Computed values

V-Ir-Rh compound VIrRh₂ [P4/mmm, #123] by hybrid DFT (HSE06) => density of states within about 0.4 eV of the Fermi level 0.399 states/eV per atom
Hf-Ti-Au-Cu compound HfTiAuCu [P4mm, #99] by DFT (r2SCAN) => density of states within about 0.4 eV of the Fermi level 0.518 states/eV per atom
Pd-Ga-Al compound Pd₆Ga₈Al [R-3, #148], neutral palladium monovacancy, 30-atom cell by DFT (r2SCAN) => density of states within about 0.4 eV of the Fermi level 0.259 states/eV per atom
Sr-Pd-Au-Zn compound Sr₄PdAu₃Zn₄ [Pm, #6] by DFT-LDA => density of states within about 0.4 eV of the Fermi level 0.532 states/eV per atom
Ba-La-Au-Zn compound BaLaAu₂Zn₂ [P-3m1, #164] by OFR2 => density of states within about 0.4 eV of the Fermi level 0.723 states/eV per atom
2H-NbSe2 [P63/mmc], Ti substituting for Nb, 1 in 8 by vdW-DF-cx => density of states within about 0.4 eV of the Fermi level 0.729 states/eV per atom, spin polarisation near the Fermi level 1.39 %, net spin moment of the cell 0.609 μB, largest spin moment on one atom 0.200 μB
TaMo3S7Se [P3m1], P substituting for Se, 1 in 4 by r2SCAN+D3(BJ)+SOC => density of states within about 0.4 eV of the Fermi level 0.266 states/eV per atom
Mn₂Co₂Ni₂Au₂N [Fmmm, #69] by DFT (PBEsol) => density of states within about 0.4 eV of the Fermi level 0.818 states/eV per atom, spin polarisation near the Fermi level -22.50 %, largest spin moment on one atom 2.825 μB, energy of mixing from Mn2Ni4Au2N and Mn2Co4Au2N in the I4/mmm structure 8.303 meV/atom
ordered CaMg₁.₅Zn₀.₅ [R-3m, #166], neutral magnesium monovacancy, 24-atom cell by BEEF-vdW => density of states within about 0.4 eV of the Fermi level 0.678 states/eV per atom
Sc₄CuC₂Sb [P-6m2, #187], antimony-site gallium, 1 in 4 by DFT (PBEsol) => density of states within about 0.4 eV of the Fermi level 0.490 states/eV per atom
Cu-Sn compound Cu₃Sn [P6₃/mmc, #194] by DFT (PBEsol) => density of states within about 0.4 eV of the Fermi level 0.267 states/eV per atom
fluorite-type PtAl₂, aluminum-site gold, 1 in 16 by DFT (PBEsol) => density of states within about 0.4 eV of the Fermi level 0.393 states/eV per atom